Q: What does HSE06 on r²SCAN geometries give for an H atom (of a hydroxyl; nearest O at 0.984 and 1.81 Å; its O has Ga at 1.85 Å (which has 4 O), Zn at 2.04 Å (3 O)) at interstitial H (charge -1; as a hydroxyl; nearest metals Ga at 2.3 Å, Zn at 2.6 Å, Ga at 2.7 Å, Ga at 3.0 Å and In at 3.6 Å) in InGaZnO4 in a low-density amorphous state at 5.24 g/cm³ (remark: such values missed their lab check, which had only other elements; a learned potential made the glass; metals trap two of the electrons, and in HSE06 such forms are almost never as stable as charge +1)?
A: The ²H NMR quadrupolar coupling parameter C_Q is 0.235 MHz and the electric-field-gradient (EFG) asymmetry η is 0.12.